[r²SCAN] amorphous In-Zn oxide (In:Zn = 1:2), Zn atom (with a share of the trapped electrons; neighbours O at 1.97, 1.97 and 2.22 Å; nearest metal Zn at 2.36 Å; 2.2 Å from the defect) at interstitial H (charge -1; as a hydroxyl; nearest metals Zn at 2.2 Å, Zn at 2.5 Å, Zn at 2.6 Å, In at 2.8 Å and In at 2.9 Å) (remark: such values missed their lab check; a learned potential made the glass; it may ionize in a larger cell; metals trap two of the electrons, and in HSE06 such forms are almost never as stable as charge +1): ⁶⁷Zn quadrupolar coupling constant C_Q = 19.9 MHz, electric-field-gradient (EFG) asymmetry η = 0.64
[PBE0-D3(BJ)/SMD//B3LYP-D4 with no outer waters] formation of [Mo(C2H3O2)(OH)3(H2O)2] and H2O from [Mo(OH)4(H2O)2] and C2H4O2 in aqueous solution, ligand, in any protonation state: acetate (remark: not checked against measurements, and ωB97M-V/SMD's mean absolute error on binding constants is 9.3 log units): common logarithm of the reaction equilibrium constant at 25 °C = 5.9
[HSE06 on r²SCAN+rVV10 geometries] GaN with dual cation substitution by Mg (8.33%) and Ge (8.33%) in the layered-hexagonal (h-BN-type) phase, layers held planar, zero pressure, one Ga40Mg4Ge4N48 SQS (remark: not checked against measurements): valence-band maximum relative to that of the wurtzite phase, aligned at the anions = 0.38 eV, ΔEc relative to wurtzite (anion-aligned) = -0.01 eV
[r²SCAN] amorphous oxide of In and Ga in the atomic ratio 1:1, O atom (neighbours Ga at 1.85 Å (which has 5 O), Ga at 1.90 Å (6 O), Ga at 1.95 Å (5 O); 3.39 Å from the defect) at an O vacancy holding one H (charge +1; as H on metal; the missing O was bonded to 1 In and 2 Ga; nearest metals Ga at 1.9 Å, In at 2.3 Å, Ga at 2.8 Å, In at 3.5 Å and In at 3.6 Å) (remark: such values missed their lab check; a learned potential made the glass): C_Q (e²qQ/h) of ¹⁷O = 4.55 MHz, electric-field-gradient (EFG) asymmetry η = 0.49
[rev-vdW-DF2] SiH2* → SiH* + H* on Si/Ti-terminated Ti5Si3(0001) (remark: not checked against measurements; the program warned about an electronic state): reaction energy with each species adsorbed separately = -0.86 eV
[LAK on r²SCAN geometries] amorphous 1:1:2 indium-gallium-zinc oxide, O atom (bonded to 1 In, 1 Ga and 2 Zn; 2.99 Å from the defect) at interstitial H (charge +1; as a hydroxyl; nearest metals Zn at 2.4 Å, Zn at 2.4 Å, Zn at 2.5 Å, In at 2.7 Å and Zn at 2.8 Å) (remark: such values missed their lab check; a learned potential made the glass; includes a lasting rearrangement of the glass; the sign means little, as η is near 1): C_Q (e²qQ/h) of ¹⁷O = 1.37 MHz
[r²SCAN] InP [F-43m, #216], ordered alloy with B substituting for 1 of 8 In atoms, charge-neutral In7BP8 cell with F-43m symmetry, under [111] uniaxial tensile stress, remaining stresses zero (remark: not checked against measurements; the structure may change to another form before the highest stress; earlier instabilities weren't tested; the guest probably rearranges at a first, lower peak): ideal tensile strength (a later, higher peak of the true stress) = 10.8 GPa
[r²SCAN on HSE06 geometries] wurtzite GaN [P63mc, #186], Hg at the Ga position, charge +1, spin 1, about Cs symmetry, nucleus: N with 3 Ga at 1.91 to 1.95 Å and 1 Hg at 2.12 Å, 3.57 Å from the atom with the most spin, mean of 2 alike: ¹⁴N nuclear quadrupole coupling constant = 1.12 MHz, Voronoi spin population of the atom = 0.143 electrons